First-principles data

ScN cluster model ScCl2(H2O)-NHSc(OH)2(H2O) in the intermediate state of its Sc–N bond-breaking reaction with F⁻ in water, 3 further explicit waters, etchant at 1 mol/L, a path on which the metal first binds the new group; at this point: with the bond whole and a new group other than water on the metal by B3LYP-D4/C-PCM => Sc-N distance (bond to the leaving group) 2.199 Å, Sc-F distance (new bond) 1.943 Å, angle between the new bond and the bond to the leaving group 95 degrees
gaseous HOF, name: hypofluorous acid by G0W0@ωB97X-D3(BJ)//ωB97X-D3(BJ) => binding energy of occupied level 1 (counted from the highest, with levels of like energy grouped) 12.9 eV, binding energy of occupied level 2 (counted from the highest, with levels of like energy grouped) 14.9 eV, binding energy of occupied level 3 (counted from the highest, with levels of like energy grouped) 17.4 eV, binding energy of occupied level 4 (counted from the highest, with levels of like energy grouped) 18.0 eV, binding energy of occupied level 5 (counted from the highest, with levels of like energy grouped) 20.0 eV
reaction Co(cyclo[C(CHCH3)CHCHCHCH])(EtCp)* → Co(EtCp)* + cyclo[C(CHCH3)CHCHCHCH]* on Si-terminated CoSi2(111) precovered with 16.1 Si per nm², 1.49 nm² of surface per periodic cell by RPBE//rev-vdW-DF2 (remark: this method puts whole depositions too far uphill) => reaction energy (each species adsorbed separately) -0.92 eV
PtAl (P213), free-standing 3.9 nm thick (100) film, 32 atomic layers, both faces Al/Pt-terminated and cut 0.92 Å above the next Al/Pt layer, 300 K, current along the more conductive in-plane <100> axis by RPBE on rescaled r²SCAN geometries (remark: not checked against measurements) => ballistic conductance per width 9.31 G₀/nm, ballistic conductance per cross-sectional area 0.183 ×10¹⁵ S/m², ratio to the bulk's ballistic conductance per area 0.787, ratio to the bulk's conductivity (at the same constant relaxation time) 0.728
W at the Cu(111)/TiN(111) coincidence interface with Ti-terminated TiN, solute coverage 1 atom per 0.66 nm², 4:3 coincidence cell, 30° rotation, TiN strained -2.4% and -2.4% by RPBE (remark: not checked against measurements; an idealized interface, with no sites tried inside the TiN) => segregation energy from a substitutional site in bulk Cu (negative if bound) (most stable site) -0.87 eV
aqueous complexation of [Pd(C2H7NO)(H2O)2]²⁺ by C2H7NO yielding [Pd(C2H7NO)2]²⁺ + 2 H2O, ligand, in any protonation state: ethanolamine by ωB97M-V/SMD//B3LYP-D4 with no outer waters (remark: this method missed its lab check; the method's mean absolute error on like measurements is 9.3 log units) => log10 of the binding constant at 25 °C 14.6, standard Gibbs energy of reaction at 25 °C -83.6 kJ/mol
YAl3N4 (Cm), Pd on Y's site, an ordered alloy by r²SCAN with HSE06 band edges (remark: a charge may not be stable; the carriers may be the host's own) => highest stable charge 3 e
(2×1)-reconstructed Si(100) surface with each dimer capped by one NH2 and one H and all NH2 on the same side of the row, band of the wag of NH2 bonded to Si (4 modes per cell) at the reacting site before the step N-H* + MoO2Cl2 → N-MoO2Cl* + HCl, cell covering 1.2 square nanometres by r²SCAN+rVV10 (remark: not checked against measurements) => infrared intensity (per cell, field normal to the surface) 200 km/mol
missing oxygen atom with 2 added hydrogen atoms near the GaN(0001)/HfO2 interface, interface 1 between GaN (Ga face, (0001)) and amorphous HfO2, 0.8 Å into the HfO2 by HSE06 hybrid DFT (remark: one site in one model) => net spin moment (charge state +2) 0.00 μB
reaction Pt(CH3)2(CO)2* → Pt(CH2)(CH3)(CO)2* + H* on Si-terminated PtSi(011) (axes b < a < c) precovered with 2.5 H per nm², 1.58 nm² of surface per periodic cell by r²SCAN+rVV10//rev-vdW-DF2 (remark: the same calculation in rev-vdW-DF2 missed its lab check on clean surfaces' barriers) => energy of the transition state relative to the gas-phase reactant -0.28 eV, energy of the transition state less that on the clean surface, both relative to the gas 0.76 eV
beta-Ga2O3, Os_Ga, charge +2, spin 3/2, on the Ga site with 6 O at a mean 2.00 Å, about Cs symmetry, nucleus: Ga with 6 O at 1.90 to 2.19 Å, 3.17 Å from the atom with the most spin, mean of 2 alike by DD-PBE0 on HSE06 geometries => quadrupole coupling eQVzz/h of ⁶⁹Ga 13.7 MHz, net spin on the atom (in its Voronoi cell) 0.007 electrons
ZrN/o-ZrO2/ZrN stack in short circuit ((001)-oriented Pca2_1 film, N-terminated (111) electrodes), 8 cation planes thick, rock-salt ZrN strained to fit the film, single domain, polarization counted from cubic fluorite, at the interface that the polarization points toward by r²SCAN+rVV10 (remark: not checked against measurements; the electrode is strained by up to 6.2%; an electrode reconstructed; an interface reacted; the film reconstructed here) => areal density of contacts from the film's Zr to the electrode's Zr 36.3 per nm², shortest length of contacts from the film's Zr to the electrode's Zr 3.02 Å, mean length of contacts from the film's Zr to the electrode's Zr 3.62 Å
the reaction AlH2* → AlH* + H* on Al-terminated NiAl(100) by rev-vdW-DF2 (remark: this method puts whole depositions too far uphill) => reaction energy (each species adsorbed separately) -0.29 eV
zinc-blende InP (F-43m, no. 216), In_P, charge +2, spin 1, about C3v symmetry, nucleus: P with 4 In at 2.54 to 2.59 Å, 3.99 Å from the atom with the most spin, mean of 3 alike by r²SCAN on HSE06 geometries (remark: the ground state is unsure; the isotropic part lacks core polarization) => isotropic ³¹P hyperfine coupling a 28.7 MHz, axial ³¹P hyperfine coupling b (A∥ = a + 2b) 8.46 MHz
4H-SiC, defect pair of a Si antisite on the C site and vanadium on the Si site, 4H polytype, charge 0, spin 1/2, on the quasi-cubic site of C and the quasi-cubic site of Si, about C1 symmetry, nucleus: V with 4 C at 1.90 to 2.40 Å and 2 Si at 2.28 to 2.61 Å, part of the defect and with the most spin by HSE06 hybrid DFT (remark: transition-metal guests' couplings missed their lab check; the orbital term is left out, and may be large) => isotropic ⁵¹V hyperfine coupling a -56.3 MHz, axial ⁵¹V hyperfine coupling b (A∥ = a + 2b) -84.4 MHz
Ta(NtBu)(NEt2)3 adsorbed on bare β-Si3N4(0001), coverage 0.67 per nm², intact by HSE06-D3//r²SCAN+rVV10 (remark: not checked against measurements; the surface is metastable, as it has a lower form) => adsorption energy (negative if bound) -4.65 eV
reaction in which Br2 in water oxidizes the indium–nitrogen bond of the InN model cluster InCl2(H2O)-NH2, explicit solvation by 3 extra waters, 1 molar etchant, oxidation in more than one elementary step by r²SCAN-D4/SMD//B3LYP-D4 (remark: this method missed its lab check; rough, as its top isn't a saddle; the metal has fewer neighbors than in many solids, so may react far more easily than its film; the metal may hold too few waters; ωB97M-V's barriers on metals are below measured ones) => Gibbs energy barrier at 25 °C (largest rise from the reactants or any minimum reached first) 68.0 kJ/mol, log10 of the Eyring rate per bond in s⁻¹ (25 °C, 1 mol/L of etchant) 0.9
amorphous Ga-Zn oxide (Ga:Zn = 1:2), Zn atom (bonded to 4 O; 3.27 Å from the defect) at an O vacancy with one H 4.0 Å away (charge -1; as H on metal; the missing O was bonded to 1 Ga and 2 Zn; the metals nearest to the vacant site are Zn at 1.4 Å, Zn at 1.7 Å, Ga at 2.1 Å, Ga at 3.1 Å and Zn at 3.2 Å) by r2SCAN meta-GGA (remark: not checked against measurements; a learned potential made the glass; metals trap two of the electrons, and in HSE06 such forms are almost never as stable as charge +1; without the cell's charged background, about 0.2 eV higher per unit of positive charge; with the core hole its sign may differ) => initial-state Zn 1s binding-energy shift (relative to its element's mean in the defect-free film) -0.13 eV, initial-state Zn 1s binding-energy shift (relative to the same atom without the defect) 0.28 eV
aqueous [TeO2(C6H4O2)(OH)2]²⁻, octahedral, singlet, ligand bound by 2 phenolic O; ligand, in any protonation state: catecholate by B3LYP-D4/C-PCM with no outer waters => O-H bond length of the most positive H 0.972 Å, zero-point energy 309.7 kJ/mol, coordination number of Te 6
AlAs (F-43m), recoiling Al atom, bonded to 4 As, 144-atom cell at 0 K, kicked about 3° off [100], 53° from pointing at a bonded neighbour, on a line that passes 1.8 Å from the As atom 4.3 Å ahead, one trajectory after a recoil of 24.8 eV by PBEsol on r²SCAN geometries (remark: not checked against measurements) => potential energy over the perfect crystal's (at the trajectory's highest frame) 16.08 eV
α-Al2O3(0001) hydroxylated to 15.3 bridging OH/nm², reaction O-H* + O-Al(OMe)2* → (O)2Al(OMe)* + MeOH (later ligand exchange; following O-H* + Al(OMe)3 → O-Al(OMe)2* + MeOH; the grafted Al is bonded to one O and two OH of the surface), calculated in a cell of 1.37 square nanometers by r²SCAN+rVV10 => highest occupied level of the slab (after the step, with any gaseous product gone, relative to vacuum) -5.80 eV, lowest unoccupied level of the slab (after the step, with any gaseous product gone, relative to vacuum) -0.84 eV, change in the cell's outward dipole (after the step, with any gaseous product gone, from the surface before the step) 0.10 e Å
C dangling bond (backed by three C, a C on a Si site of the top layer) with added NH2 near the interface of SiO2 on the polar faces of 4H-SiC (model 4), 1.1 Å deep in 4H-SiC, interface 1, Si-face (0001) 4H-SiC/SiO2 by TASK (remark: one site in one model; shallow levels aren't counted; a lower structure may be missing; the defect moves or rebonds away from this site; its depth differs with its charge) => stable charge with the Fermi level at the VBM of 4H-SiC 1 e, stable charge with the Fermi level at the CBM of 4H-SiC 0.00 e
amorphous indium gallium oxide with an atomic In:Ga ratio of 1:1, In atom (bonded to 6 O; to 7 O without the defect; 2.21 Å from the defect) at an O vacancy (charge 0; the missing O was bonded to 2 In and 2 Ga; nearest metals Ga at 1.3 Å, In at 1.9 Å, In at 2.2 Å, Ga at 2.6 Å and Ga at 3.6 Å) by LAK on r²SCAN geometries (remark: such values missed their lab check, which had only other elements; a learned potential made the glass) => quadrupole coupling C_Q of ¹¹⁵In -66 MHz
amorphous InGaZnO4 surface with 6.9 OH groups per nm², band of the Si-O stretch of O bonded to Ga and Si (mixed with the Ga-O stretch of O bonded to Ga and Si; one mode per cell) at the reacting site before the step O-H* + O-SiH2(NHtBu)* → (O)2SiH2* + tBuNH2 (earlier: SiH2(NHtBu)2 binds at O-H and loses NHtBu as tBuNH2), cell covering 1.2 square nanometres by rev-vdW-DF2 (remark: such values missed their lab check in r2SCAN+rVV10; one small patch, and a learned potential made the glass) => harmonic wavenumber 939 cm-1
single Cu adatom on the Al(111) surface whose outermost layer is one-quarter Co by RPBE (remark: not checked against measurements; the adatom is partly embedded, or the surface buckles under it; the clean slab's structure differs between functionals; the added element's arrangement is assumed) => hopping diffusion barrier in the easiest direction 1.376 eV, hopping diffusion barrier in the second easiest direction 1.608 eV, barrier for exchange with a surface atom 1.363 eV
bilayer of PtSSe (Se-Pt-S from the bottom) on PtSSe (S-Pt-Se from the bottom) in AbC CaB stacking, stacking notation starts at the bottom, capitals mark anions by r²SCAN+rVV10 (remark: not checked against measurements) => energy relative to AbC AbC stacking 76.58 meV per unit cell, interlayer spacing between the facing atomic planes 3.844 Å
CuBiP2S6 monolayer isostructural with monolayer CuInP2S6, second-lowest form kept from a search in a 2×1 cell, on the polar form's lattice, space group P21 by r²SCAN+rVV10 (remark: not checked against measurements; only roughly relaxed, and may have returned to the polar or another known form) => energy relative to the polar form 38 meV per 10-atom cell, magnitude of the electrostatic potential step across it 0.00 V, thickness between its outer atomic planes 4.28 Å
rock-salt PbSe (Fm-3m), Gd on Pb's site, with chemical potentials relative to the elements of 0 eV for Gd and 0 eV for Pb by r²SCAN+rVV10 with HSE06 band edges (remark: the guest's 4f shell is frozen; not checked against measurements) => formation energy with Fermi level at valence band top (charge +1) -4.12 eV, formation energy with Fermi level in mid gap -3.76 eV
second transition state in the aqueous oxidation of the Si-Ge bond of SiH(OH)2-GeH3 (a cluster model of SiGe) by H2O2 with F⁻, 3 further explicit waters, etchant at 1 mol/L, its parts already together, multistep oxidation; at this point: Si-Ge breaks by ωB97M-V/SMD//B3LYP-D4 => Si-Ge Wiberg bond order (bond to the leaving group) 0.28, intrinsic atomic orbital charge on the central Si 1.64 e, intrinsic atomic orbital charge on the leaving Ge -0.34 e
TS3 structure for aqueous F⁻ cleavage of the Si-O bond of the SiO2 cluster model SiF3-OSiH3, 2 further explicit waters, etchant at 1 mol/L, associative path; at this point: 2 H transfers by B3LYP-D4/C-PCM => Si-O distance (bond to the leaving group) 1.850 Å, magnitude of the imaginary frequency 547 cm-1
amorphous indium zinc oxide with an atomic In:Zn ratio of 1:3, Zn atom (bonded to 4 O; 4.00 Å from the defect) at interstitial H (charge -1; as H on metal; nearest metals Zn at 1.6 Å, Zn at 2.4 Å, Zn at 2.4 Å, Zn at 2.7 Å and Zn at 3.2 Å) by HSE06 on r²SCAN geometries (remark: such values missed their lab check; a learned potential made the glass; usually not the lowest form at this charge; includes a lasting rearrangement of the glass; the sign means little, as η is near 1) => quadrupole coupling C_Q of ⁶⁷Zn 12.3 MHz
gas-phase dissociative electron attachment e⁻ + Mo(NtBu)F → MoF⁻ + NtBu by CCSD(T)//ωB97X-D3(BJ) (remark: not checked against measurements; some of this molecule's thresholds have a large triples correction; a ground state's spin is unsure) => thermochemical threshold energy at 0 K 4.21 eV